Simulation summary

Sc2SnTe4 in Cmmm; PET-OMat-S (machine-learned potential); bulk modulus K: 43 GPa
Au$_{3}$Nb$_{2}$V$_{2}$ in P3m1, No. 156; PET-OMat-S (machine-learned potential) (remark: not the ground state); bulk modulus K: 154 GPa
AgPtZr in I4mm, No. 107; PBEsol; bulk modulus K: 164 GPa
CSi$_{13}$ in R3m, No. 160; PBEsol; bulk modulus K: 98 GPa
CuIrRhTi in Pmmm, No. 47; PBEsol; bulk modulus K: 246 GPa
AgCoZnGa in F-43m; PBEsol; bulk modulus K: 144 GPa
NiPd$_{2}$Sc$_{6}$Zn$_{3}$ in Cmmm, No. 65; PBEsol; bulk modulus K: 100 GPa
PdTa$_{3}$ in Cmmm, No. 65; HSEsol; bulk modulus K: 221 GPa
InMg$_{2}$NaSe$_{4}$ in I$\bar{4}$2m, No. 121; vdW-DF3-opt2; bulk modulus K: 39 GPa
AuCoNi in I4mm, No. 107; PET-OMat-S (machine-learned potential); bulk modulus K: 166 GPa
L12 Ni$_{3}$Pd; PBEsol; bulk modulus K: 217 GPa
Nb2PdC in R-3m; SevenNet-0 (machine-learned potential); bulk modulus K: 202 GPa